Simulation summary

Task: estimate the r2SCAN+rVV10 result for copper indium sulfide (101) (I-42d)/indium nitride (11-20) (P6_3mc).
Answer: work of separation 1.05 J/m², shortest distance across 1.87 Å and interface dipole 0.747 eV

Task: estimate the DD-r2SCANH with spin-orbit coupling result for As3 Cd2 Ge2 P1 (C2).
Answer: calculated band gap 0.74 eV

Q: What does r2SCAN+rVV10 give for titanium aluminide (110) (P4/mmm)/lead zirconate (100) (Pbam) (remark: this method failed a lab check: work of separation)?
A: The work of separation is 1.25 J/m².

Task: estimate the r2SCAN with hybrid band edges result for a-Ga0.7Sc0.3O1.5 on a gallium nitride substrate (remark: a learned potential made the glass; this method failed a lab check: barrier for electrons).
Answer: electron barrier 0.824 eV

Q: What does r2SCAN+rVV10 with HSE06 band edges give for gallium nitride (11-20) (P6_3mc)/magnesium aluminate (111) (Fd-3m)?
A: The valence offset (film less substrate) is 0.856 eV and the conduction offset (film less substrate) is -3.21 eV.

Task: estimate the r2SCAN+rVV10 with HSE06 band edges result for yttrium oxyfluoride (0001) covered by palladium(111).
Answer: electron barrier 3.79 eV

Q: What does r2SCAN+rVV10 give for platinum(111) (Fm-3m)/Bi3Se4(0001) (R-3m), lattice match 2?
A: The work of separation is 2.24 J/m², the shortest distance across is 2.43 Å and the contact potential is 0.996 eV.

Task: estimate the r2SCAN+rVV10 with HSE06 band edges result for K3OI(100) (Pm-3m)/silver aluminum telluride (110) (I-42d).
Answer: valence offset (film less substrate) -0.0581 eV and conduction offset (film less substrate) 0.335 eV

Task: estimate the r2SCAN+rVV10 result for C2/c LuNbO4(110) on I4/mmm Ca4As2O(001).
Answer: work of separation 1.23 J/m², shortest distance across 2.23 Å and interface dipole -1.35 eV

Task: estimate the r2SCAN+rVV10 result for magnesium(0001) (P6_3/mmc)/magnesium stannide (111) (Fm-3m) (remark: this method failed a lab check: work of separation).
Answer: work of separation 0.749 J/m²

Task: estimate the r2SCAN+rVV10 with HSE06 band edges result for a Cu6Sn5(110) (C2/c)/potassium hydride (100) (Fm-3m) stack (remark: this method failed a lab check: a barrier's change between two metals on one substrate).
Answer: electron barrier 1.34 eV and hole barrier 3.17 eV

Q: What does r2SCAN+rVV10 give for zinc antimonate (100) (P4_2/mnm)/titanium dioxide (100) (P4_2/mnm)?
A: The work of separation is 2.73 J/m², the shortest distance across is 1.91 Å and the interface dipole is 0.617 eV.

Q: What does r2SCAN+rVV10 give for lanthanum monosulfide (100) (Fm-3m)/Ba2ZnO3(001) (C2/c)?
A: The shortest distance across is 2.30 Å and the interface dipole is 0.929 eV.

Task: estimate the r2SCAN+rVV10 result for titanium ditelluride (0001) (P-3m1)/tellurium(10-10) (P3_121) (remark: this method failed a lab check: work of separation).
Answer: work of separation 0.255 J/m²

Q: What does evGW0 give for aluminum tantalate (AlTaO4) (C2/m)?
A: The calculated band gap is 7.08 eV.

Q: What does DFT-r2SCAN give for a Zr3Sn/a-ZrO2 stack (remark: a learned potential made the glass; this method failed a lab check: effective work function on HfO₂)?
A: The effective work function is 3.63 eV.

Q: What does DFT-r2SCAN give for Bi4 Ca1 Mg5 (P-3m1)?
A: The energy given off on taking up solid Mg is 0.00 eV per Mg atom and the mass that the first step takes up as Mg is 0.0 %.

Task: estimate the r2SCAN+rVV10 with HSE06 band edges result for a titanium(0001) (P6_3/mmc)/zirconium molybdate (20-1) (C2/c) stack (remark: this method failed a lab check: a barrier's change between two metals on one substrate).
Answer: electron barrier 0.339 eV and hole barrier 3.99 eV

Task: estimate the r2SCAN with HSE06 band edges result for Sb on ZnS(110) (remark: this method failed a lab check: a barrier's change between two contacts on one III–V crystal; this method failed a lab check: a barrier's change between two nitrides or other such compounds on Si or Ge).
Answer: electron barrier 1.39 eV and hole barrier 1.97 eV

Task: estimate the r2SCAN with HSE06 band edges result for SiGe(001) with a calcium overlayer.
Answer: electron barrier 0.238 eV and hole barrier 0.797 eV

Q: What does r2SCAN+rVV10 give for nickel monoaluminide (110) (Pm-3m)/Ba2ZnN2(001) (I4/mmm)?
A: The shortest distance across is 3.35 Å and the interface dipole is 2.80 eV.

Task: estimate the r2SCAN+rVV10 with HSE06 band edges result for a copper(110) (Fm-3m)/LaCuO2(01-12) (R-3m) stack (remark: this method failed a lab check: a barrier's change between two metals on one substrate).
Answer: electron barrier 1.65 eV and hole barrier 2.17 eV

Q: What does HSE06 + spin-orbit coupling give for In0.6875Al0.0625Ga0.25As/In0.5Al0.25Ga0.25As0.9375Sb0.0625 on InP(001)?
A: The electron barrier from the first layer into the second is 0.253 eV, the hole barrier from the first layer into the second is 0.0543 eV, the calculated first layer's gap is 0.578 eV and the calculated second layer's gap is 0.886 eV.

Q: What does r2SCAN+rVV10 give for lanthanum monosulfide (100) (Fm-3m)/MgMoN2(0001) (P6_3/mmc), lattice match 3?
A: The shortest distance across is 2.38 Å and the interface dipole is -1.31 eV.

Task: estimate the r2SCAN+rVV10 with HSE06 band edges result for Li-ended lithium aluminate (101) covered by aluminum(001).
Answer: electron barrier 2.68 eV

Task: estimate the r2SCAN+rVV10 result for P63/mmc Zr(0001) on I-42d CaGeN2(001) (remark: this method failed a lab check: work of separation).
Answer: work of separation 3.60 J/m²

Q: What does r2SCAN+rVV10 give for beryllium oxide (11-20) (P6_3mc)/bismuth silicon oxide (100) (I23)?
A: The work of separation is 1.01 J/m², the shortest distance across is 1.64 Å and the interface dipole is 1.83 eV.

Q: What does DFT-r2SCAN give for B20 cobalt monogermanide?
A: The density is 9.05 g/cm³, the energy above competing phases is 84 meV/atom, the cohesive energy is 4.32 eV/atom and the states at Fermi level is 0.25 per eV per atom.
Measurements on CoGe (Ni3Sn4 type, C2/m) find a density of 8.24 g/cm³ (pycnometric).

Task: estimate the r2SCAN+rVV10 result for magnesium orthogermanate (110) (Fd-3m)/lithium telluride (110) (Fm-3m).
Answer: work of separation 1.41 J/m², shortest distance across 1.86 Å and interface dipole -0.679 eV

Q: What does r2SCAN+rVV10 with HSE06 band edges give for Zr3GeO8(001) (I-42m)/barium telluride (100) (Fm-3m)?
A: The valence offset (film less substrate) is -3.31 eV and the conduction offset (film less substrate) is 0.365 eV.

Q: What does DFT-r2SCAN give for InAlAs2(110) with a Ru2Si overlayer?
A: The interface energy is 1.13 J/m².

Task: estimate the DFT-r2SCAN result for B1 Mg2 (P-3m1).
Answer: shear modulus 44 GPa and Young's modulus 109 GPa